Simulation summary

We ran DFT-HSE06 on a defect pair of a hafnium-on-germanium substitution and a phosphorus-on-germanium substitution in alpha-quartz GeO₂ (P3₁21) (charge 0, spin 1/2, about C1 symmetry, nucleus: Ge with 4 O at 1.73 to 1.75 Å, 3.2 Å from the atom with the most spin) (remark: this charge is never the stable one) and found that its nuclear quadrupole coupling constant C_Q of ⁷³Ge is 12.1 MHz, its EFG asymmetry (V_xx − V_yy)/V_zz is 0.66, its spin density integrated over the atom's Voronoi cell is 0.015 electrons, its PAW-sphere s spin population of the atom is 0.009 electrons, its net p-electron spin within the atom's projector augmented-wave sphere is 0.008 electrons and its d-projected spin magnetization within the atom's PAW sphere is 0.001 electrons.
When rhodium diffusion by exchange with a vacancy in hexagonal Ti₂AlC (P6₃/mmc) (Al-site substitutional–vacancy pair, vacancy also on the Al site) is calculated with DFT-r2SCAN, the QTAIM charge of Rh in the ground-state configuration is -2.44 e, the magnetic moment of Rh in the lowest-energy state is 0 μ_B, the relaxation volume in the lowest-energy state is -3.7 Å3, the minimum Rh-Al distance in the ground state is 2.54 Å and the minimum Rh-Ti distance in the ground state is 2.72 Å.
When the reaction N-H* + ZrCp(NMe2)3 → N-Zr(C5H5)(NMe2)2* + HNMe2 (first ligand exchange) on (NH₂ + H)/Si(100)-(2×1) at one pair per dimer with all NH₂ along the same edge of the row (1.18 nm² surface cell) is calculated with r2SCAN+rVV10, the change in the supercell dipole moment along the outward surface normal from the pre-reaction surface to the TS is 0.21 e Å, the Hirshfeld partial charge of the reacting H at the TS is 0.05 e, the Hirshfeld partial charge of the reacting Zr at the TS is 0.92 e and the outward dipole of the supercell after the reaction and removal of any gaseous by-product, minus that of the pre-reaction surface is 0.30 e Å.
We ran DFT-PBEsol on Pca2₁ Hf₀.₅Zr₀.₅O₂ with 6.25% Y on cation sites and 3.12% H on anion sites (cell and ions relaxed to zero stress, single Hf₁₅Zr₁₅Y₂O₆₂H₂ SQS cell) and found that its orientationally averaged static dielectric constant, clamped cell is 23.9, its long-axis (a) static dielectric constant, strain-clamped is 20.8, its low-frequency dielectric constant along [010], clamped cell is 25.7 and its ε_cc(0) at fixed strain, c being the polar axis is 25.3.
When Ni substituting for Al at the coincidence interface of Al-terminated θ-CuAl2(001) with O-terminated α-quartz SiO2(0001) (substituting for Al 1.8 Å from the interface plane, one solute atom per 1.08 nm², matched at 3:5 surface cells, rotated by 15°, SiO2 strained by 3.5% and -0.4%) is calculated with DFT-r2SCAN (remark: not checked against measurements; an idealized interface, with no sites tried inside the SiO2; the partner has distorted; may depend strongly on the coverage; the solute relaxes over 1 Å off that site), the impurity segregation energy with respect to a substitutional lattice site in bulk CuAl₂ (negative if bound) is -0.83 eV.
When an added S atom (bonded to 1 Si at 2.06 Å and 1 Ge at 2.31 Å with an angle of 96°; 0.1 Å into the Si0.75Ge0.25 from the Si0.75Ge0.25/SiO2 interface at the channel's upper face) at a Si dangling bond (backed by one Ge, one O and one Si) with added S (charge +1; at the Si0.75Ge0.25/SiO2 interface at the channel's upper face) in a stack of Si₀.₇₅Ge₀.₂₅(001) channel strained to Si with HfO₂/SiO₂ as gate dielectric is calculated with DFT-HSE06 (remark: one small model of the interface; the alloy is an ordered stand-in; the defect has rebonded away from its first site), the net charge on S from ground-state IAO population analysis is -0.36 e.
When a surface Zr atom (bonded to 6 O; 1.3 Å below the adsorbate-free surface's top heavy atom) beside the adsorbed product of the step O-H* + GaMe3 → O-GaMe2* + CH4 on hydroxylated monoclinic ZrO₂(1̄11) surface (4.5 bridging OH/nm²) (0.75 nm⁻² coverage) is calculated with HSE06 ΔSCF on r2SCAN+rVV10 geometries (remark: its lab check passed, but had no case like this; the product may have lower forms; less sure for a transition metal in a compound), the Zr 3d5/2 core-level shift with respect to the substrate line is 0.42 eV.
We ran r2SCAN+rVV10 on the reaction Ti-O + NH3 → Ti-NH2 + H-O of one molecule with one Ti-O bond in a-SrTiO₃ (at one 1.92 Å bond picked as typical, with the attacked Ti bonded to 5 O, and the leaving O to 3 Ti and 2 Sr at angles of 84°, 92°, 102° and 114° to the bond, at the transition state) (remark: a learned potential made the glass; other bonds change too; the attacked bond doesn't fully break) and found that its Bader charge on the attacked Ti atom is 2.23 e, its Bader charge q(O) of the leaving atom is -1.27 e, its Bader charge on the N atom of the molecule is -1.45 e and its Bader charge on the transferred H atom is 0.55 e.
When an H atom (neighbours Zn at 1.68 Å (which has 3 O), Ga at 1.69 Å (4 O); nearest O at 2.33 and 2.41 Å) at an O vacancy with one H 2.5 Å away (charge 0; as H on metal; the missing O was bonded to 1 In, 1 Ga and 1 Zn; the metals nearest to the vacant site are In at 2.0 Å, Zn at 2.2 Å, In at 2.6 Å, Ga at 3.1 Å and Zn at 3.1 Å) in amorphous InGaZnO4 of low density (5.24 g/cm³) is calculated with LAK on r2SCAN geometries (remark: not checked against measurements; a learned potential made the glass; this form is never the stable one in HSE06), the A_iso(¹H) is 38.2 MHz, the weakest principal hyperfine coupling to the hydrogen-1 nucleus is 36.2 MHz, the middle eigenvalue of the ¹H hyperfine matrix (ordered by magnitude) is 36.8 MHz and the A_max(¹H) (hyperfine principal value of largest magnitude) is 41.6 MHz.
When Mn at the Σ13 (31-40)[0001] symmetric tilt grain boundary in hcp Ru (one solute atom per 0.83 nm²) is calculated with DFT-r2SCAN (remark: only its sign was checked against measurements; the host has moments that may be an artifact), the Rice-Wang embrittlement energy per solute atom, signed negative for embrittlers and positive for cohesion enhancers, solute at its lowest-energy site on either fracture surface is -0.59 eV and the ΔW_sep (solute at its lowest-energy fracture-surface site) is -0.11 J m-2.
When a Zn atom (neighbours O at 1.95, 1.96 and 1.97 Å; H at 1.85 Å; nearest metal Zn at 3.09 Å; 1.85 Å from the defect) at an O vacancy holding one H (charge +1; as H on metal; the missing O was bonded to 1 In, 1 Ga and 2 Zn; nearest metals In at 2.0 Å, Zn at 2.1 Å, Zn at 2.3 Å, Ga at 2.5 Å and In at 3.6 Å) in amorphous In-Ga-Zn oxide (In:Ga:Zn = 3:2:1) is calculated with DFT-r2SCAN (remark: not checked against measurements; a learned potential made the glass; includes a lasting rearrangement of the glass; without the cell's charged background, about 0.2 eV higher per unit of positive charge; with the core hole its sign may differ), the ΔE_B(Zn 1s, initial state) with respect to the pristine-film Zn average is 0.68 eV and the initial-state Zn 1s core-level binding energy shift relative to the same atom in the defect-free structure is 0.56 eV.
We ran PBEsol on HSE06 geometries on a defect pair of a beryllium-on-boron substitution and hydrogen at an interstitial site in zincblende BN (charge -1, spin 1/2, about C3v symmetry, nucleus: N with 4 B at 1.55 to 1.57 Å, 3.19 Å from the atom with the most spin, mean of 3 alike) (remark: this charge is never the stable one) and found that its ¹⁴N isotropic hyperfine coupling constant is 8.61 MHz, its dipolar hyperfine coupling T of ¹⁴N (A∥ = A_iso + 2T) is 0.41 MHz, its ¹⁴N quadrupole coupling constant e²qQ/h is -0.27 MHz and its spin density integrated over the atom's Voronoi cell is 0.008 electrons.